First-principles data

With dielectric-dependent r²SCAN hybrid on r²SCAN geometries, we obtain for the perfect screw dislocation in InP [F-43m] (Burgers vector 1/2⟨110⟩, line along ⟨110⟩, core structure: shuffle set, in the middle of a six-membered ring, dipole array with cores 20 Å apart) (remark: the same calculation in HSE06 missed its lab check) a highest filled level above the bulk valence band (with a bulk gap of 1.5 eV) of 0.16 eV and a lowest empty level above the bulk valence band (with a bulk gap of 1.5 eV) of 1.28 eV.

With dielectric-dependent r²SCAN hybrid on r²SCAN geometries, we obtain for the c-type screw dislocation threading along [0001] in AlN [P6_3mc, hexagonal] (Burgers vector [0001], line along [0001], core structure: double 6 ring, with bonds between like atoms, dipole array with cores 19 Å apart) (remark: the same calculation in HSE06 missed its lab check) a highest filled level above the bulk valence band (with a bulk gap of 6.64 eV) of 3.04 eV and a lowest empty level above the bulk valence band (with a bulk gap of 6.64 eV) of 6.32 eV.

With dielectric-dependent r²SCAN hybrid on r²SCAN geometries, we obtain for the basal 90° Shockley partial in ZnO [P63mc] (Burgers vector 1/3⟨1-100⟩, line along ⟨11-20⟩, glide plane (0001), core structure: glide set, unreconstructed, dipole array with cores 15 Å apart) (remark: the same calculation in HSE06 missed its lab check; the cell has little or no gap, so it may not be converged; an electronic state is unsure) a highest filled level above the bulk valence band (over both cores, with a bulk gap of 3.36 eV) of 1.84 eV and a lowest empty level above the bulk valence band (over both cores, with a bulk gap of 3.36 eV) of 2.44 eV.

Calculations on the c-type screw dislocation threading along [0001] in InN [P6_3mc, hexagonal] (Burgers vector [0001], line along [0001], core structure: double 6 ring, with its middle columns unbonded, dipole array with cores 21 Å apart) with HSE06 on r²SCAN geometries (remark: this method missed its lab check; the cell has little or no gap, so it may not be converged; bands overlap or are partly filled) yield a highest filled level above the bulk valence band (with a bulk gap of 0.68 eV) of 0.82 eV and a lowest empty level above the bulk valence band (with a bulk gap of 0.68 eV) of 1.00 eV.

With HSE06 on r²SCAN geometries, we obtain for the perfect dislocation of 60° character in AlAs [F-43m, cubic] (Burgers vector 1/2⟨110⟩, line along ⟨110⟩, glide plane (111), core structure: glide set, with a 5/7 ring and a single period, dipole array with cores 20 Å apart) (remark: this method missed its lab check) a highest filled level above the bulk valence band (over both cores, with a bulk gap of 2.09 eV) of 0.43 eV and a lowest empty level above the bulk valence band (over both cores, with a bulk gap of 2.09 eV) of 1.65 eV.

Calculations on the 90° Shockley partial dislocation in AlSb [F-43m, cubic] (Burgers vector 1/6⟨112⟩, line along ⟨110⟩, glide plane (111), core structure: glide set, with the double-period reconstruction, dipole array with cores 21 Å apart) with HSE06 on r²SCAN geometries (remark: this method missed its lab check) yield a highest filled level above the bulk valence band (over both cores, with a bulk gap of 1.79 eV) of 0.31 eV and a lowest empty level above the bulk valence band (over both cores, with a bulk gap of 1.79 eV) of 1.15 eV.

Calculations on the perfect screw dislocation in BP [F-43m] (Burgers vector 1/2⟨110⟩, line along ⟨110⟩, lowest core structure found, dipole array with cores 16 Å apart) with HSE06 on r²SCAN geometries (remark: this method missed its lab check) yield a highest filled level above the bulk valence band (with a bulk gap of 1.96 eV) of 0.15 eV and a lowest empty level above the bulk valence band (with a bulk gap of 1.96 eV) of 1.75 eV.

With HSE06 on r²SCAN geometries, we obtain for the 30° Shockley partial dislocation in GaP [F-43m, cubic] (Burgers vector 1/6⟨112⟩, line along ⟨110⟩, glide plane (111), core structure: glide set, with its core atoms paired along the line, dipole array with cores 19 Å apart) (remark: this method missed its lab check) a highest filled level above the bulk valence band (over both cores, with a bulk gap of 2.23 eV) of 0.36 eV and a lowest empty level above the bulk valence band (over both cores, with a bulk gap of 2.23 eV) of 1.96 eV.

With r²SCAN, we obtain for the perfect dislocation of 60° character in SiC [F-43m, cubic] (Burgers vector 1/2⟨110⟩, line along ⟨110⟩, glide plane (111), core structure: Si core: glide set, with a 5/7 ring and its core atoms paired along the line; C core: glide set, with a 5/7 ring and a single period, dipole array with cores 15 Å apart) (remark: the same calculation in HSE06 missed its lab check) a highest filled level above the bulk valence band (over both cores, with a bulk gap of 1.72 eV) of 0.94 eV and a lowest empty level above the bulk valence band (over both cores, with a bulk gap of 1.72 eV) of 1.57 eV.

With LAK on r²SCAN geometries, we obtain for the 90° Shockley partial dislocation in InAs [F-43m, cubic] (Burgers vector 1/6⟨112⟩, line along ⟨110⟩, glide plane (111), core structure: glide set, with the single-period reconstruction, dipole array with cores 21 Å apart) (remark: the same calculation in HSE06 missed its lab check; a filled level lies in the conduction band, which a lone core would probably empty) a highest filled level above the bulk valence band (over both cores, with a bulk gap of 0.26 eV) of 0.40 eV and a lowest empty level above the bulk valence band (over both cores, with a bulk gap of 0.26 eV) of 0.55 eV.

With r²SCAN, we obtain for the 90° Shockley partial dislocation in ZnS [F-43m, cubic] (Burgers vector 1/6⟨112⟩, line along ⟨110⟩, glide plane (111), core structure: glide set, unreconstructed, dipole array with cores 18 Å apart) (remark: the same calculation in HSE06 missed its lab check) a highest filled level above the bulk valence band (over both cores, with a bulk gap of 2.71 eV) of 1.62 eV and a lowest empty level above the bulk valence band (over both cores, with a bulk gap of 2.71 eV) of 2.12 eV.

Calculations on the Lomer edge dislocation in GaAs [F-43m] (Burgers vector 1/2⟨110⟩, line along ⟨110⟩, glide plane (001), core structure: 5/7 ring, dipole array with cores 20 Å apart) with r²SCAN (remark: the same calculation in HSE06 missed its lab check; the crystal between the cell's cores is strongly sheared) yield a highest filled level above the bulk valence band (over both cores, with a bulk gap of 0.96 eV) of 0.24 eV and a lowest empty level above the bulk valence band (over both cores, with a bulk gap of 0.96 eV) of 0.36 eV.